DFT results

transition-state theory on r²SCAN+rVV10 run on clean Ru(0001) surface, reaction [C6H5N]H* + HfCpCl3 → [C6H5N]Hf(C5H5)Cl2* + HCl (HfCpCl3 = trichloro(cyclopentadienyl)hafnium) at a full inhibitor layer of aniline (bound by aniline → C6H6N* + ½ H2; 1.9 per nm²), 1.57 nm² cell, gas at 10 Pa (remark: not checked against measurements; a higher saddle may lie on the way; from a constrained structure, not a true saddle; other bonds change too; the true top may be higher; with estimated vibrations) finished: log10(r_net / s⁻¹) per site at 150 °C, competing reactions neglected = -8.2, log10(r_net / s⁻¹) per site at 250 °C, competing reactions neglected = -4.1, log10(r_net / s⁻¹) per site at 350 °C, competing reactions neglected = -1.4
PBE0-D3(BJ)//ωB97X-D3(BJ) run on the gas-phase dissociative ionization e⁻ + ZnCl2(OH2) → ZnCl(OH2) + Cl⁺ + 2 e⁻ (remark: not checked against measurements) finished: thermodynamic energy threshold E_thr at 0 K = 17.46 eV
RPBE on r²SCAN geometries run on WSi2 (I4/mmm), Ti migration by the vacancy mechanism, on W's site, paired with a vacancy of W (remark: not checked against measurements; an upper bound; activation energies built on it missed their lab check) finished: barrier to migration parallel to the (001) plane = 6.38 eV, highest saddle-point energy for solute jumps, relative to the most stable solute–vacancy pair = 4.90 eV
RPBE + defect scattering theory run on Al3Ti (I4/mmm), Ni on Ti's site, D022 structure (remark: not checked against measurements) finished: Tr(Δρ0)/(3c) (c → 0) = 44.9 μΩ cm per at.%
B3LYP-D4/C-PCM run on fourth transition state in the aqueous cleavage of the Si-O bond of Si(OSiH3)F2-OSiH3 (a cluster model of SiO2) by water (helped by HF), 3 further explicit waters, etchant at 1 mol/L, associative path; at this point: Si-O breaks finished: internuclear distance of the scissile Si–O bond to the leaving group = 2.260 Å, magnitude of the imaginary frequency ν‡ = 157 1/cm
PBEsol ΔSCF on r²SCAN+rVV10 geometries run on pristine surface of amorphous InGaZnO4, C atom (bonded to 3 C and Ru; one of 2 alike) of intact adsorbed Ru(EtCp)2, coverage 0.86 per nm² (remark: not checked against measurements; one small patch, and a learned potential made the glass; a bond of the surface opens) finished: core-level C 1s binding-energy shift (relative to C bonded to 3 C and Ru in gaseous Ru(EtCp)2) = 1.28 eV
PBEsol ΔSCF on r²SCAN+rVV10 geometries run on HfO2(-111) (monoclinic, hydroxylated, 2.3 terminal OH nm⁻² + 2.3 bridging OH nm⁻²), Hf atom (bonded to 4 F, and to 2 O of the surface) of intact adsorbed HfF4, coverage 0.76 per nm² (remark: not checked against measurements; less sure for a transition metal in a compound) finished: Hf 4f7/2 binding energy shift relative to Hf bonded to 4 F in gas-phase HfF4 = -2.95 eV
transition-state theory with Eckart tunneling on PBE0-D3(BJ)//ωB97X-D3(BJ) run on abstraction reaction WOF4 + H → WOF3 + HF in the gas phase (remark: not checked against measurements; strong spin-orbit coupling is left out) finished: log10 k_HPL at 100 °C (k in cm³/molecule/s) = -16.9, log10 k_HPL at 200 °C (k in cm³/molecule/s) = -15.8, log10 k_HPL at 300 °C (k in cm³/molecule/s) = -15.0, log10 k_HPL at 400 °C (k in cm³/molecule/s) = -14.3
ωB97M-V//ωB97X-D3(BJ) run on electron-induced dipolar dissociation of gaseous WH2 into H⁻ and WH⁺ (remark: not checked against measurements) finished: thermodynamic energy threshold E_thr at 0 K = 10.07 eV
r²SCAN run on quartz-type germania, boron substituting for germanium, in its lowest form at each charge (remark: not checked against measurements) finished: lowest principal elastic dipole moment at charge -1 and EF = Ev (positive sign: defect expands the lattice) = -7.7 eV, P2 (principal elastic dipole components ordered P1 ≤ P2 ≤ P3, positive = expansive), q = -1, EF = E_VBM = -5.2 eV, largest principal value of the elastic dipole tensor in charge state -1 with the Fermi level at the VBM (positive for lattice expansion) = -2.7 eV
ωB97X-D3(BJ) run on gaseous B(allyl)Cl2, name: (allyl)dichloroborane finished: zero-point energy = 2.110 eV
optB86b-vdW on r²SCAN geometries run on TaSi2 (tantalum disilicide) (P6222), vacancy-assisted silver migration, on Si's site, paired with a vacancy of Si (remark: not checked against measurements; activation energies built on it missed their lab check) finished: migration barrier Em (∥ [001]) = 0.82 eV, upper bound on the migration barrier for three-dimensional diffusion = 1.03 eV, highest saddle-point energy for solute jumps, relative to the most stable solute–vacancy pair = 0.66 eV
r²SCAN+rVV10 run on unsupported 6-cation-layer ZrO2 (100) slab cleaved from the centrosymmetric orthorhombic Pbcn phase, indexed on a 5.0 × 5.6 × 5.2 Å cell, at +3% biaxial strain, bare (remark: not checked against measurements; the Pbcn crystal isn't quite a minimum) finished: ⟨q_Bader⟩ of cations in cation layer 1 (surface layer = 1, average of both faces) = 2.57 e, ⟨q_Bader⟩ of cations in cation layer 2 (surface layer = 1, average of both faces) = 2.69 e, ⟨q_Bader⟩ of cations in cation layer 3 (surface layer = 1, average of both faces) = 2.69 e
RPBE//rev-vdW-DF2 run on boron trioxide-I (remark: not checked against measurements; has imaginary modes) finished: harmonic-phonon reaction enthalpy for formation from α-boron and O2 gas (298 K, 1 bar) = -2.182 eV atom⁻¹
r²SCAN+rVV10 run on TiO2 (rutile), (110) film strained 50% of the way to the lattice of MoO2, space group Imma (remark: not checked against measurements) finished: fraction of O character at the top of the valence band = 0.94, fraction of Ti character at the top of the valence band = 0.06, Ti-projected weight of the conduction band edge = 0.95, O-projected weight of the conduction band edge = 0.05
transition-state theory on optB88-vdW//r²SCAN+rVV10 run on H/Si(100)-(2×1) at one H per dimer atom, reaction Si-H* + Si2Cl6 → Si-Si(SiCl3)Cl2* + HCl, 1.18 nm² cell, gas at 10 Pa (remark: r2SCAN+rVV10 missed its lab check on sticking probabilities; with estimated vibrations) finished: log10 of the first-order rate constant for reaction of the adsorbed species, in s⁻¹, at 250 °C = -4.0